Calculated properties

DFT (r2SCAN) run on Ba2Pd2Ga [C2/c] finished: absorption of a small sphere in water (400 to 700 nm) = 24 μm²/μm³, absorption of a small sphere in water (700 to 1350 nm) = 6.0 μm²/μm³
DFT (r2SCAN) run on Ir6Y5Zr [Immm] finished: absorption of a small sphere in water (400 to 700 nm) = 21 μm²/μm³, absorption of a small sphere in water (700 to 1350 nm) = 4.9 μm²/μm³
DFT (r2SCAN) run on CuIn3Mg4 [P4/mmm] finished: absorption of a small sphere in water (400 to 700 nm) = 8.1 μm²/μm³, absorption of a small sphere in water (700 to 1350 nm) = 1.6 μm²/μm³
DFT (r2SCAN) run on AgCCrY2 [P4/mmm] finished: absorption of a small sphere in water (400 to 700 nm) = 19 μm²/μm³, absorption of a small sphere in water (700 to 1350 nm) = 7.7 μm²/μm³
DFT (r2SCAN) run on Ba2Pd3Zn5 [Ibam] finished: absorption of a small sphere in water (400 to 700 nm) = 26 μm²/μm³, absorption of a small sphere in water (700 to 1350 nm) = 5.0 μm²/μm³
DFT (r2SCAN) run on Ca4In2O [I4_1/amd] finished: absorption of a small sphere in water (400 to 700 nm) = 17 μm²/μm³, absorption of a small sphere in water (700 to 1350 nm) = 3.7 μm²/μm³
DFT (r2SCAN) run on Hf2SnZr [P4/mmm] finished: absorption of a small sphere in water (400 to 700 nm) = 16 μm²/μm³, absorption of a small sphere in water (700 to 1350 nm) = 4.4 μm²/μm³
DFT (r2SCAN) run on BaCuIn [Pnma] finished: absorption of a small sphere in water (400 to 700 nm) = 17 μm²/μm³, absorption of a small sphere in water (700 to 1350 nm) = 4.5 μm²/μm³
DFT (r2SCAN) run on Ba3Pd4Ga4 [I-43m] finished: absorption of a small sphere in water (400 to 700 nm) = 25 μm²/μm³, absorption of a small sphere in water (700 to 1350 nm) = 6.6 μm²/μm³
DFT (r2SCAN) run on LaNi4Zn [P-6m2] finished: absorption of a small sphere in water (400 to 700 nm) = 17 μm²/μm³, absorption of a small sphere in water (700 to 1350 nm) = 4.1 μm²/μm³
r2SCAN+U run on K3MnO9Re2 [P-3m1] finished: absorption of a small sphere in water (400 to 700 nm) = 2.3 μm²/μm³, absorption of a small sphere in water (700 to 1350 nm) = 8.0 μm²/μm³
DFT (r2SCAN) run on GePt3 [Cmcm] finished: absorption of a small sphere in water (400 to 700 nm) = 15 μm²/μm³, absorption of a small sphere in water (700 to 1350 nm) = 4.2 μm²/μm³
DFT (r2SCAN) run on Ag4AuGa3 [I4/mmm] finished: absorption of a small sphere in water (400 to 700 nm) = 13 μm²/μm³, absorption of a small sphere in water (700 to 1350 nm) = 1.9 μm²/μm³
DFT (r2SCAN) run on B4MoTa2Ti3 [Amm2] finished: absorption of a small sphere in water (400 to 700 nm) = 12 μm²/μm³, absorption of a small sphere in water (700 to 1350 nm) = 5.4 μm²/μm³
DFT (r2SCAN) run on Au2BiPd5 [I4/mmm] finished: absorption of a small sphere in water (400 to 700 nm) = 18 μm²/μm³, absorption of a small sphere in water (700 to 1350 nm) = 3.7 μm²/μm³
DFT (r2SCAN) run on MgZrAu4 [C2/m] finished: absorption of a small sphere in water (400 to 700 nm) = 15 μm²/μm³, absorption of a small sphere in water (700 to 1350 nm) = 6.6 μm²/μm³
r2SCAN+rVV10 run on Ag5Br8Na [I-4] finished: absorption of a small sphere in water (400 to 700 nm) = 4.3 μm²/μm³, absorption of a small sphere in water (700 to 1350 nm) = 21 μm²/μm³
DFT (r2SCAN) run on Mg3ZnIn3 [Cmmm] finished: absorption of a small sphere in water (400 to 700 nm) = 9.2 μm²/μm³, absorption of a small sphere in water (700 to 1350 nm) = 1.4 μm²/μm³
DFT (r2SCAN) run on Al2Au2Cu [Pmmn] finished: absorption of a small sphere in water (400 to 700 nm) = 27 μm²/μm³, absorption of a small sphere in water (700 to 1350 nm) = 2.1 μm²/μm³
DFT (r2SCAN) run on CaGaInPt [C2/m] finished: absorption of a small sphere in water (400 to 700 nm) = 18 μm²/μm³, absorption of a small sphere in water (700 to 1350 nm) = 6.1 μm²/μm³
DFT (r2SCAN) run on RhS4Ti2 [C2/m] finished: absorption of a small sphere in water (400 to 700 nm) = 20 μm²/μm³, absorption of a small sphere in water (700 to 1350 nm) = 7.1 μm²/μm³
DFT (r2SCAN) run on Mg6RuTe2 [P-62m] finished: absorption of a small sphere in water (400 to 700 nm) = 11 μm²/μm³, absorption of a small sphere in water (700 to 1350 nm) = 2.3 μm²/μm³
DFT (r2SCAN) run on C2GaMn2Ti [P6_3/mmc] finished: absorption of a small sphere in water (400 to 700 nm) = 11 μm²/μm³, absorption of a small sphere in water (700 to 1350 nm) = 4.0 μm²/μm³
DFT (r2SCAN) run on FeMoNiRh [I-4m2] finished: absorption of a small sphere in water (400 to 700 nm) = 7.2 μm²/μm³, absorption of a small sphere in water (700 to 1350 nm) = 2.8 μm²/μm³